DFT results

When Ba2MnO3 in C2/c is calculated with Meep, on r2SCAN with the gap of HSE06, the polarization extinction ratio (PER) of the wire grid at 365 nm is 1.8 dB and the optical transmission through the wire-grid polarizer (WGP) at 365 nm is 92 %.
We ran Meep, on r2SCAN+rVV10 on Hg3AgLu4 in I4/mmm, No. 139 and found that its polarization extinction ratio (PER) of the wire grid at 365 nm is 25.1 dB and its optical transmission through the wire-grid polarizer (WGP) at 365 nm is 66 %.
We ran Meep, on r2SCAN on TiMoAs2 in Pmc21 and found that its polarization extinction ratio (PER) of the wire grid at 365 nm is 33.9 dB and its optical transmission through the wire-grid polarizer (WGP) at 365 nm is 64 %.
When Sn2CdBeAs4 in I-42m, No. 121 (gap: own, wavelength: 365, period: 100, width: 30, height: 150) is calculated with Meep, on r2SCAN+rVV10, the polarization extinction ratio (PER) of the wire grid at 365 nm is 33.8 dB and the optical transmission through the wire-grid polarizer (WGP) at 365 nm is 60 %.
When Zr7N8 in P-1, No. 2 is calculated with Meep, on r2SCAN, the polarization extinction ratio (PER) of the wire grid at 365 nm is 8.3 dB and the optical transmission through the wire-grid polarizer (WGP) at 365 nm is 77 %.
When Mn2Ti4Si5 in Ibam, No. 72 is calculated with Meep, on r2SCAN, the polarization extinction ratio (PER) of the wire grid at 365 nm is 28.9 dB and the optical transmission through the wire-grid polarizer (WGP) at 365 nm is 65 %.
We ran Meep, on PBEsol on PbMgAc in I4/mmm, No. 139 (gap: HSE06, wavelength: 365, period: 100, width: 30, height: 150) and found that its polarization extinction ratio (PER) of the wire grid at 365 nm is 30.9 dB and its optical transmission through the wire-grid polarizer (WGP) at 365 nm is 69 %.
We ran Meep, on r2SCAN on Mn3Ni5 in Cmmm and found that its polarization extinction ratio (PER) of the wire grid at 365 nm is 30.0 dB and its optical transmission through the wire-grid polarizer (WGP) at 365 nm is 71 %.
We ran Meep, on r2SCAN+U with the gap of HSE06 on α-MnMoO4-type VCrO4 and found that its polarization extinction ratio (PER) of the wire grid at 365 nm is 0.4 dB and its optical transmission through the wire-grid polarizer (WGP) at 365 nm is 96 %.
When Ca2CoRu3Si4 in P-4m2 is calculated with Meep, on r2SCAN, the polarization extinction ratio (PER) of the wire grid at 365 nm is 23.2 dB and the optical transmission through the wire-grid polarizer (WGP) at 365 nm is 65 %.
We ran Meep, on r2SCAN on Sn4Au4Sr3 in Immm, No. 71 and found that its polarization extinction ratio (PER) of the wire grid at 365 nm is 25.6 dB and its optical transmission through the wire-grid polarizer (WGP) at 365 nm is 66 %.
We ran Meep, on r2SCAN on Y6IrSe5 in C2/m and found that its polarization extinction ratio (PER) of the wire grid at 365 nm is 15.7 dB and its optical transmission through the wire-grid polarizer (WGP) at 365 nm is 72 %.
When Sr2RuTaO6 in P4/mmm is calculated with Meep, on r2SCAN, the polarization extinction ratio (PER) of the wire grid at 365 nm is 7.0 dB and the optical transmission through the wire-grid polarizer (WGP) at 365 nm is 80 %.
We ran Meep, on r2SCAN+rVV10 on Nd3KTe4 in R-3m, No. 166 and found that its polarization extinction ratio (PER) of the wire grid at 365 nm is 12.9 dB and its optical transmission through the wire-grid polarizer (WGP) at 365 nm is 74 %.
When AuCu2Y4Sb8 in P-4m2, No. 115 is calculated with Meep, on r2SCAN+rVV10, the polarization extinction ratio (PER) of the wire grid at 365 nm is 31.3 dB and the optical transmission through the wire-grid polarizer (WGP) at 365 nm is 66 %.
When Mn2Ir in Cmmm is calculated with Meep, on r2SCAN, the polarization extinction ratio (PER) of the wire grid at 365 nm is 35.0 dB and the optical transmission through the wire-grid polarizer (WGP) at 365 nm is 68 %.
When AlPtCo in Cmcm, No. 63 is calculated with Meep, on r2SCAN, the polarization extinction ratio (PER) of the wire grid at 365 nm is 23.4 dB and the optical transmission through the wire-grid polarizer (WGP) at 365 nm is 65 %.
When V2ZrO7 in Pa-3, No. 205 is calculated with Meep, on r2SCAN+U with the gap of HSE06, the polarization extinction ratio (PER) of the wire grid at 365 nm is 0.0 dB and the optical transmission through the wire-grid polarizer (WGP) at 365 nm is 96 %.
When Al6Fe5 in Immm, No. 71 is calculated with Meep, on r2SCAN+rVV10, the polarization extinction ratio (PER) of the wire grid at 365 nm is 26.3 dB and the optical transmission through the wire-grid polarizer (WGP) at 365 nm is 65 %.
We ran Meep, on r2SCAN on Ho2SbO2 in I4/mmm, No. 139 and found that its polarization extinction ratio (PER) of the wire grid at 365 nm is 8.1 dB and its optical transmission through the wire-grid polarizer (WGP) at 365 nm is 82 %.
When Cu4Ba3As4 in Immm, No. 71 is calculated with Meep, on r2SCAN, the polarization extinction ratio (PER) of the wire grid at 365 nm is 29.6 dB and the optical transmission through the wire-grid polarizer (WGP) at 365 nm is 65 %.
We ran Meep, on PBEsol on Al3Mg9Sr in C2/m, No. 12 (gap: HSE06, wavelength: 365, period: 100, width: 30, height: 150) and found that its polarization extinction ratio (PER) of the wire grid at 365 nm is 21.8 dB and its optical transmission through the wire-grid polarizer (WGP) at 365 nm is 79 %.
We ran Meep, on r2SCAN with the gap of HSE06 on SmCrS3 in Pnma and found that its polarization extinction ratio (PER) of the wire grid at 365 nm is 20.7 dB and its optical transmission through the wire-grid polarizer (WGP) at 365 nm is 70 %.
We ran Meep, on r2SCAN+U with the gap of HSE06 on FeCuPr2O6 in P2_1/c, No. 14 and found that its polarization extinction ratio (PER) of the wire grid at 365 nm is 5.8 dB and its optical transmission through the wire-grid polarizer (WGP) at 365 nm is 73 %.
We ran Meep, on r2SCAN on Hf6Fe16Si7 in Fm-3m and found that its polarization extinction ratio (PER) of the wire grid at 365 nm is 28.5 dB and its optical transmission through the wire-grid polarizer (WGP) at 365 nm is 66 %.
We ran Meep, on r2SCAN+rVV10 with the gap of HSE06 on ordered In0.75Al0.25Sb in P-43m, No. 215 and found that its polarization extinction ratio (PER) of the wire grid at 365 nm is 34.7 dB and its optical transmission through the wire-grid polarizer (WGP) at 365 nm is 60 %.
We ran Meep, on r2SCAN+rVV10 on Ti2PdSe4 in C2/m, No. 12 and found that its polarization extinction ratio (PER) of the wire grid at 365 nm is 24.9 dB and its optical transmission through the wire-grid polarizer (WGP) at 365 nm is 65 %.
We ran Meep, on r2SCAN on NbTe2 in P63mc (gap: HSE06, wavelength: 365, period: 100, width: 30, height: 150) and found that its polarization extinction ratio (PER) of the wire grid at 365 nm is 37.9 dB and its optical transmission through the wire-grid polarizer (WGP) at 365 nm is 60 %.
When Ni4TiGeO8 in F-43m is calculated with Meep, on r2SCAN+U with the gap of HSE06, the polarization extinction ratio (PER) of the wire grid at 365 nm is 0.0 dB and the optical transmission through the wire-grid polarizer (WGP) at 365 nm is 96 %.